{"formula": "WS2", "case": "2D sheet, in-plane strain εxx = εyy = +1.2%", "xc": "HSEsol", "electron affinity χ [eV]": 3.9}
{"formula": "theta-Al2O3", "case": "(100) slab, film 22.9 angstroms in thickness", "xc": "DFT-LDA", "electron affinity χ [eV]": 2.8, "lab value": "Al2O3 (amorphous): electron affinity 3 eV"}